First-principles data

According to PET-MAD-S 1.6 (machine-learned potential), orthorhombic ZrV2C2 (space group Immm, no. 71) has a K_0 of 177 GPa.